Calculated properties

According to vdW-DF, a neutral cobalt monovacancy (V_Co) (4-fold site) in cobaltosic oxide (Fd-3m) (O-rich limit, 28-atom supercell) (remark: not the ground state; doubtful: it includes the strain energy of another functional's geometry) has a formation energy of -1.40 eV.
At the MACE-MPA-0 (machine-learned potential) level, a neutral oxygen monovacancy (V_O) (next to 2 Ge) in TiCs2Ge3O9 (P6_3/m) (30-atom cell, μ_i = μ_i(pure element)) shows a formation energy of 4.38 eV.